Simulation summary

A surface Mo atom (bonded to 10 Mo, and to 2 Cl and Mo of the adsorbate; 0.3 Å above the adsorbate-free surface's top heavy atom; one of 2 alike) beside reacted MoCl5 (split into ClMo (on Mo) and 4 × Cl (on Mo)) on uncovered (110) face of molybdenum (surface coverage 0.89 nm⁻²) was studied in r2SCAN+rVV10 (remark: other products may be lower), where its min. Mo-Mo bond distance equals 2.72 Å, its longest Mo–Mo bond length equals 3.27 Å, its d(Mo–Cl_ads) equals 2.59 Å and its surface–adsorbate Mo–Mo bond distance equals 2.70 Å.